Relaxed structures from a DFT study of interstitial Al at the perfect 60° dislocation in Si (Fd-3m)

They can include metastable forms and reference structures, such as a clean host or a free molecule. Learned potentials proposed many of the starting structures, and made any amorphous part.

The defect in the dipole's cell (AlSi576, charge -1), relaxed in r2SCAN:
577
Lattice="18.2425 -18.9558 -1.0481 21.6862 18.9558 0.6063 0 0 15.3992" pbc="T T T"
Si 23.867 -0.4 -0.163
Si 17.623 -2.761 -0.055
Si 26.017 0.462 -0.131
Si 19.838 -16.199 0.006
Si 22.117 -15.395 0.021
Si 15.473 -3.599 0.01
Si 22.104 -3.556 -0.021
Si 24.315 -2.741 0.007
Si 15.494 -15.429 0.053
Si 15.648 -13.08 0.127
Si 22.282 -13.03 0.072
Si 24.551 -12.268 0.115
Si 17.854 -12.247 0.084
Si 17.896 -9.888 0.106
Si 24.595 -9.876 0.115
Si 20.106 -9.081 0.084
Si 13.497 -6.838 0.144
Si 20.051 -6.718 0.056
Si 26.835 -6.663 0.142
Si 15.639 -5.952 0.088
Si 22.262 -5.921 0.059
Si 11.293 -3.181 0.143
Si 13.541 -9.158 0.171
Si 26.847 -9.079 0.177
Si 29.084 -5.793 0.228
Si 29.078 -3.309 0.169
Si 11.341 -9.895 0.335
Si 10.888 -0.932 0.331
Si 31.51 -2.61 0.353
Si 9.124 -6.147 0.476
Si 38.812 -0.429 0.511
Si 32.182 -0.279 0.454
Si 34.49 0.417 0.49
Si 6.908 -6.788 0.595
Si 9.138 -3.859 0.585
Si 34.956 2.743 0.71
Si 4.98 -2.742 0.751
Si 30.81 3.812 0.902
Si 33.031 6.752 0.872
Si 5.43 -0.406 0.966
Si 7.705 0.314 1.036
Si 1.152 0.418 0.971
Si 30.815 6.104 0.994
Si 8.402 2.623 1.135
Si 28.598 9.86 1.127
Si 28.696 3.002 1.251
Si 10.84 3.292 1.346
Si 10.842 5.747 1.302
Si 26.469 6.755 1.27
Si 13.085 9.062 1.325
Si 26.412 9.089 1.27
Si 24.296 13.067 1.34
Si 17.675 5.914 1.434
Si 24.304 5.93 1.379
Si 13.092 6.637 1.366
Si 19.887 6.711 1.427
Si 19.834 9.074 1.398
Si 15.338 9.865 1.379
Si 22.045 9.879 1.368
Si 22.089 12.238 1.39
Si 15.384 12.26 1.379
Si 17.656 13.021 1.414
Si 24.448 15.42 1.413
Si 15.62 2.726 1.5
Si 22.31 2.745 1.535
Si 17.828 3.549 1.517
Si 24.46 3.58 1.468
Si 17.826 15.387 1.463
Si 20.108 16.19 1.473
Si 29.109 0.749 1.56
Si 13.971 -0.458 1.679
Si 20.538 -0.413 1.731
Si 16.109 0.389 1.669
Si 22.717 0.404 1.738
Si 18.768 -15.397 1.939
Si 18.753 -3.566 1.887
Si 14.372 -2.809 1.929
Si 20.937 -2.76 1.881
Si 27.127 -0.323 1.901
Si 16.533 -16.239 1.958
Si 18.939 -13.038 1.999
Si 21.175 -12.235 1.997
Si 21.223 -9.868 2.01
Si 16.801 -9.096 2.036
Si 23.458 -9.081 2.03
Si 16.738 -6.743 2.014
Si 23.415 -6.704 1.998
Si 18.922 -5.926 1.973
Si 25.649 -5.896 2.042
Si 12.36 -3.91 2.047
Si 25.53 -3.517 1.966
Si 27.763 -2.631 2.049
Si 14.593 -12.262 2.064
Si 14.618 -9.926 2.093
Si 27.976 -9.92 2.122
Si 12.433 -6.193 2.121
Si 30.23 -6.637 2.164
Si 32.509 -5.875 2.25
Si 10.238 -9.171 2.297
Si 32.63 -3.483 2.287
Si 34.979 -2.756 2.344
Si 10.227 -6.869 2.361
Si 35.493 -0.428 2.419
Si 37.767 0.382 2.44
Si 31.281 0.69 2.418
Si 5.861 -5.963 2.542
Si 8.118 -2.951 2.545
Si 5.93 -3.635 2.643
Si 33.993 3.614 2.672
Si 10.841 -0.899 2.776
Si 31.791 2.948 2.78
Si 34.075 5.943 2.77
Si 2.193 -0.394 2.895
Si 4.476 0.414 2.935
Si 8.563 -0.668 2.956
Si 4.961 2.748 2.993
Si 29.719 6.817 2.961
Si 29.698 9.122 3.024
Si 7.303 3.471 3.062
Si 7.425 5.861 3.097
Si 27.562 6.001 3.192
Si 9.711 6.602 3.205
Si 11.966 9.895 3.239
Si 25.319 9.911 3.192
Si 25.345 12.245 3.24
Si 12.147 2.626 3.326
Si 27.669 3.664 3.269
Si 14.283 5.878 3.312
Si 16.517 6.694 3.346
Si 23.195 6.728 3.303
Si 16.477 9.074 3.312
Si 23.138 9.081 3.282
Si 18.715 9.861 3.322
Si 18.766 12.229 3.334
Si 21.004 13.032 3.325
Si 25.558 2.789 3.412
Si 14.393 3.495 3.388
Si 21.174 3.558 3.441
Si 21.01 5.917 3.354
Si 21.181 15.391 3.385
Si 23.422 16.227 3.364
Si 12.683 0.305 3.505
Si 18.991 2.75 3.463
Si 17.22 -0.421 3.636
Si 19.384 0.403 3.63
Si 23.863 -0.404 3.718
Si 22.1 -3.559 3.83
Si 17.632 -2.765 3.803
Si 26.005 0.475 3.768
Si 19.834 -16.196 3.854
Si 15.496 -15.434 3.901
Si 22.112 -15.388 3.868
Si 22.281 -13.024 3.921
Si 17.854 -12.251 3.935
Si 20.104 -9.084 3.934
Si 20.047 -6.72 3.904
Si 15.64 -5.955 3.944
Si 22.259 -5.924 3.909
Si 15.485 -3.601 3.855
Si 11.216 -3 3.856
Si 24.313 -2.746 3.86
Si 15.647 -13.079 3.97
Si 24.551 -12.261 3.963
Si 17.894 -9.891 3.955
Si 24.597 -9.869 3.964
Si 26.852 -9.074 4.028
Si 13.512 -6.872 4.048
Si 26.841 -6.65 3.989
Si 29.084 -3.318 4.014
Si 13.549 -9.183 4.051
Si 29.093 -5.766 4.056
Si 11.343 -9.906 4.191
Si 31.521 -2.649 4.215
Si 9.133 -6.098 4.314
Si 32.173 -0.339 4.298
Si 6.918 -6.757 4.436
Si 9.13 -3.798 4.409
Si 38.805 -0.432 4.357
Si 34.477 0.4 4.355
Si 5.006 -2.743 4.615
Si 34.959 2.732 4.564
Si 33.027 6.742 4.73
Si 1.131 0.422 4.81
Si 30.814 3.791 4.769
Si 5.533 -0.418 4.855
Si 30.81 6.088 4.852
Si 7.876 0.293 4.973
Si 8.435 2.629 4.995
Si 28.601 9.889 4.97
Si 26.435 6.836 5.084
Si 26.399 9.152 5.098
Si 10.856 3.3 5.205
Si 10.849 5.75 5.158
Si 24.296 5.947 5.226
Si 13.098 6.635 5.221
Si 13.089 9.057 5.181
Si 19.833 9.074 5.246
Si 15.341 9.864 5.23
Si 22.045 9.883 5.213
Si 22.091 12.242 5.238
Si 15.386 12.258 5.23
Si 24.303 13.062 5.189
Si 15.607 2.728 5.346
Si 28.723 2.963 5.251
Si 24.447 3.594 5.318
Si 17.671 5.912 5.284
Si 19.884 6.71 5.275
Si 17.659 13.018 5.263
Si 17.828 15.383 5.311
Si 24.464 15.418 5.269
Si 20.107 16.187 5.319
Si 22.299 2.756 5.379
Si 17.821 3.544 5.365
Si 13.838 -0.501 5.5
Si 16.004 0.379 5.502
Si 20.527 -0.413 5.578
Si 22.683 0.412 5.58
Si 18.757 -3.57 5.742
Si 20.938 -2.758 5.733
Si 27.234 -0.323 5.711
Si 16.536 -16.236 5.811
Si 18.772 -15.399 5.793
Si 21.177 -12.235 5.85
Si 23.417 -6.701 5.848
Si 18.929 -5.928 5.825
Si 12.288 -3.738 5.81
Si 25.537 -3.507 5.818
Si 14.375 -2.809 5.767
Si 18.94 -13.04 5.851
Si 14.607 -12.277 5.919
Si 21.223 -9.868 5.861
Si 16.806 -9.095 5.888
Si 23.46 -9.08 5.881
Si 16.746 -6.74 5.865
Si 12.386 -6.063 5.937
Si 25.651 -5.888 5.893
Si 27.783 -2.638 5.888
Si 14.635 -9.951 5.953
Si 27.977 -9.913 5.973
Si 30.229 -6.612 6.009
Si 10.243 -9.144 6.138
Si 32.518 -5.876 6.106
Si 32.647 -3.49 6.145
Si 10.22 -6.841 6.201
Si 34.991 -2.761 6.197
Si 35.512 -0.433 6.271
Si 37.784 0.382 6.295
Si 31.388 0.653 6.251
Si 5.877 -5.952 6.397
Si 8.18 -2.947 6.419
Si 29.099 0.884 6.377
Si 5.974 -3.621 6.507
Si 34.021 3.62 6.528
Si 31.832 2.939 6.627
Si 34.086 5.948 6.623
Si 2.171 -0.395 6.719
Si 4.435 0.424 6.741
Si 4.959 2.753 6.834
Si 29.714 6.853 6.8
Si 8.766 -0.722 6.914
Si 7.302 3.486 6.902
Si 7.424 5.872 6.943
Si 29.703 9.153 6.865
Si 27.508 6.171 7.017
Si 27.579 3.887 7.054
Si 9.711 6.61 7.054
Si 23.191 6.746 7.149
Si 23.137 9.096 7.131
Si 11.964 9.909 7.085
Si 25.322 9.92 7.051
Si 25.355 12.255 7.096
Si 12.151 2.596 7.186
Si 25.561 2.803 7.241
Si 14.392 3.485 7.244
Si 14.283 5.87 7.167
Si 21.009 5.923 7.204
Si 16.516 6.691 7.198
Si 16.477 9.071 7.163
Si 18.716 9.859 7.173
Si 18.765 12.226 7.185
Si 21.003 13.028 7.175
Si 21.174 15.387 7.232
Si 23.411 16.223 7.206
Si 18.988 2.753 7.311
Si 21.171 3.563 7.29
Si 12.751 0.281 7.431
Si 17.204 -0.417 7.455
Si 23.824 -0.394 7.534
Si 19.374 0.404 7.465
Si 25.964 0.457 7.538
Si 17.623 -2.758 7.647
Si 19.843 -16.199 7.707
Si 22.121 -15.394 7.722
Si 15.474 -3.595 7.711
Si 22.107 -3.553 7.68
Si 24.316 -2.73 7.707
Si 15.506 -15.434 7.761
Si 15.653 -13.082 7.829
Si 22.285 -13.027 7.773
Si 24.555 -12.262 7.816
Si 17.857 -12.248 7.786
Si 17.898 -9.888 7.806
Si 24.6 -9.868 7.816
Si 20.107 -9.08 7.785
Si 13.5 -6.831 7.843
Si 20.051 -6.717 7.757
Si 26.846 -6.64 7.84
Si 15.641 -5.948 7.789
Si 22.263 -5.918 7.76
Si 11.295 -3.176 7.843
Si 13.546 -9.149 7.87
Si 26.854 -9.066 7.879
Si 29.096 -5.747 7.909
Si 29.098 -3.291 7.871
Si 11.347 -9.878 8.034
Si 10.889 -0.928 8.031
Si 31.545 -2.623 8.063
Si 9.126 -6.138 8.176
Si 38.828 -0.432 8.213
Si 32.243 -0.315 8.173
Si 34.524 0.394 8.219
Si 6.909 -6.774 8.294
Si 9.139 -3.852 8.285
Si 34.975 2.728 8.419
Si 4.979 -2.743 8.451
Si 30.815 3.849 8.578
Si 33.037 6.772 8.569
Si 5.428 -0.407 8.665
Si 7.704 0.314 8.735
Si 1.164 0.414 8.671
Si 30.821 6.135 8.684
Si 29.063 0.925 8.826
Si 8.401 2.623 8.834
Si 28.595 9.878 8.824
Si 28.65 3.177 8.953
Si 10.841 3.293 9.046
Si 10.843 5.748 9.003
Si 26.423 6.852 8.975
Si 13.086 9.065 9.029
Si 26.39 9.16 8.973
Si 24.298 13.063 9.041
Si 24.44 3.612 9.143
Si 17.675 5.917 9.135
Si 24.286 5.959 9.071
Si 13.094 6.639 9.068
Si 19.888 6.714 9.127
Si 19.835 9.076 9.099
Si 15.342 9.863 9.083
Si 22.046 9.882 9.068
Si 22.089 12.24 9.091
Si 15.389 12.255 9.086
Si 17.662 13.017 9.116
Si 24.447 15.417 9.113
Si 15.621 2.728 9.201
Si 22.299 2.759 9.228
Si 17.828 3.552 9.218
Si 17.836 15.382 9.167
Si 20.117 16.187 9.174
Si 13.971 -0.455 9.382
Si 20.524 -0.408 9.432
Si 16.109 0.391 9.375
Si 22.694 0.417 9.432
Si 27.205 -0.264 9.486
Si 18.777 -15.395 9.643
Si 18.755 -3.564 9.588
Si 14.373 -2.805 9.63
Si 20.939 -2.754 9.581
Si 16.545 -16.238 9.665
Si 18.945 -13.035 9.7
Si 21.18 -12.229 9.698
Si 21.229 -9.861 9.71
Si 16.801 -9.096 9.736
Si 23.465 -9.069 9.73
Si 16.74 -6.742 9.714
Si 23.427 -6.688 9.697
Si 18.923 -5.924 9.673
Si 25.661 -5.868 9.742
Si 12.361 -3.904 9.747
Si 25.553 -3.48 9.666
Si 27.793 -2.582 9.737
Si 14.59 -12.263 9.761
Si 14.618 -9.926 9.791
Si 27.977 -9.913 9.823
Si 12.436 -6.186 9.821
Si 30.226 -6.605 9.862
Si 10.242 -9.155 9.996
Si 32.516 -5.87 9.958
Si 32.644 -3.482 9.995
Si 34.992 -2.759 10.048
Si 31.164 0.705 10.001
Si 10.23 -6.856 10.061
Si 35.541 -0.436 10.128
Si 37.797 0.38 10.148
Si 5.86 -5.961 10.247
Si 8.117 -2.95 10.246
Si 5.929 -3.633 10.345
Si 31.774 2.937 10.443
Si 33.98 3.608 10.357
Si 10.839 -0.898 10.477
Si 34.071 5.94 10.462
Si 2.197 -0.398 10.6
Si 4.479 0.413 10.637
Si 29.721 6.849 10.65
Si 8.561 -0.667 10.657
Si 4.963 2.748 10.695
Si 29.701 9.147 10.72
Si 7.304 3.472 10.762
Si 7.426 5.863 10.798
Si 27.618 3.82 10.927
Si 27.534 6.119 10.876
Si 9.712 6.606 10.905
Si 11.962 9.914 10.936
Si 25.314 9.923 10.918
Si 12.148 2.626 11.027
Si 14.284 5.879 11.013
Si 16.518 6.694 11.049
Si 23.192 6.734 11.009
Si 16.479 9.074 11.017
Si 23.135 9.087 10.987
Si 18.718 9.86 11.026
Si 18.767 12.227 11.04
Si 25.342 12.254 10.955
Si 21.007 13.029 11.03
Si 25.546 2.852 11.078
Si 14.394 3.496 11.09
Si 21.175 3.563 11.142
Si 21.008 5.921 11.059
Si 21.183 15.388 11.091
Si 23.425 16.222 11.069
Si 12.682 0.306 11.207
Si 18.992 2.752 11.164
Si 17.224 -0.42 11.341
Si 19.388 0.406 11.337
Si 26.025 0.546 11.349
Si 23.888 -0.374 11.379
Si 22.116 -3.542 11.528
Si 17.634 -2.763 11.503
Si 19.839 -16.195 11.558
Si 15.493 -15.426 11.597
Si 22.115 -15.385 11.571
Si 22.284 -13.021 11.621
Si 17.856 -12.246 11.633
Si 20.109 -9.076 11.633
Si 20.056 -6.711 11.603
Si 15.641 -5.954 11.643
Si 22.269 -5.91 11.608
Si 15.487 -3.6 11.555
Si 11.215 -2.999 11.557
Si 24.331 -2.716 11.556
Si 15.648 -13.074 11.667
Si 24.553 -12.256 11.663
Si 17.898 -9.886 11.654
Si 24.6 -9.864 11.664
Si 13.549 -9.181 11.749
Si 26.853 -9.064 11.728
Si 13.513 -6.871 11.747
Si 26.845 -6.637 11.689
Si 29.096 -3.278 11.713
Si 29.089 -5.736 11.761
Si 11.343 -9.903 11.887
Si 31.515 -2.612 11.903
Si 32.154 -0.289 11.906
Si 9.133 -6.098 12.016
Si 34.476 0.414 12.023
Si 6.919 -6.758 12.14
Si 9.129 -3.798 12.111
Si 38.817 -0.434 12.067
Si 34.957 2.737 12.249
Si 5.005 -2.743 12.319
Si 30.796 3.813 12.418
Si 33.027 6.745 12.419
Si 1.137 0.423 12.516
Si 29.207 0.665 12.478
Si 30.809 6.104 12.536
Si 5.533 -0.419 12.558
Si 7.876 0.293 12.675
Si 8.435 2.629 12.696
Si 28.603 9.887 12.676
Si 28.701 2.947 12.768
Si 26.443 6.83 12.823
Si 26.403 9.147 12.824
Si 10.856 3.301 12.904
Si 10.849 5.752 12.857
Si 24.3 5.948 12.93
Si 13.097 6.64 12.918
Si 13.086 9.066 12.878
Si 15.339 9.867 12.934
Si 22.046 9.879 12.922
Si 22.092 12.239 12.945
Si 15.384 12.261 12.938
Si 24.303 13.062 12.904
Si 15.609 2.726 13.047
Si 24.449 3.596 13.017
Si 17.672 5.91 12.987
Si 19.886 6.708 12.981
Si 19.834 9.072 12.951
Si 17.657 13.018 12.967
Si 17.828 15.381 13.018
Si 24.464 15.418 12.978
Si 20.107 16.186 13.024
Si 22.304 2.758 13.081
Si 17.825 3.542 13.068
Si 13.838 -0.503 13.201
Si 16.005 0.377 13.204
Si 20.559 -0.407 13.276
Si 27.196 -0.272 13.339
Si 22.725 0.418 13.275
Si 18.761 -3.567 13.441
Si 20.944 -2.756 13.431
Si 16.531 -16.233 13.507
Si 18.768 -15.396 13.492
Si 18.94 -13.037 13.55
Si 21.177 -12.232 13.549
Si 23.423 -6.694 13.548
Si 18.931 -5.926 13.524
Si 12.286 -3.742 13.51
Si 25.545 -3.495 13.521
Si 14.373 -2.813 13.467
Si 14.6 -12.28 13.615
Si 21.225 -9.865 13.559
Si 16.805 -9.095 13.586
Si 23.462 -9.075 13.58
Si 16.748 -6.74 13.564
Si 12.383 -6.069 13.637
Si 25.658 -5.883 13.595
Si 27.802 -2.603 13.596
Si 14.633 -9.953 13.651
Si 27.977 -9.913 13.67
Si 30.221 -6.608 13.709
Si 10.239 -9.158 13.838
Si 32.506 -5.858 13.805
Si 32.631 -3.463 13.834
Si 10.217 -6.852 13.901
Si 34.98 -2.749 13.896
Si 31.318 0.724 13.852
Si 35.493 -0.421 13.953
Si 37.771 0.387 13.992
Si 5.878 -5.956 14.101
Si 8.179 -2.949 14.12
Si 5.974 -3.625 14.209
Si 33.995 3.614 14.209
Si 31.781 2.979 14.31
Si 34.077 5.942 14.315
Si 2.172 -0.392 14.426
Si 4.436 0.425 14.444
Si 4.96 2.754 14.535
Si 29.72 6.827 14.501
Si 8.765 -0.724 14.615
Si 7.303 3.487 14.602
Si 7.424 5.872 14.642
Si 29.699 9.131 14.567
Si 27.641 3.711 14.723
Si 27.552 6.033 14.703
Al 29.309 -0.413 14.834
Si 9.711 6.611 14.752
Si 23.142 9.085 14.838
Si 11.961 9.914 14.784
Si 25.329 9.905 14.772
Si 25.359 12.244 14.808
Si 12.15 2.594 14.885
Si 25.557 2.785 14.945
Si 14.39 3.485 14.942
Si 14.281 5.871 14.864
Si 21.015 5.917 14.909
Si 16.514 6.689 14.898
Si 23.2 6.732 14.86
Si 16.476 9.069 14.864
Si 18.714 9.858 14.875
Si 18.763 12.225 14.887
Si 21.001 13.027 14.877
Si 21.173 15.386 14.936
Si 23.408 16.228 14.909
Si 18.995 2.749 15.013
Si 21.18 3.557 14.996
Si 12.749 0.279 15.13
Si 17.215 -0.418 15.152
Si 19.39 0.401 15.163
